Simulation summary

According to r2SCAN+rVV10, InHf2Te4 in P2/m has an average Bader volume of In of 28.0 Å3, an average Bader volume of Hf of 15.4 Å3 and an average Bader volume of Te of 40.3 Å3.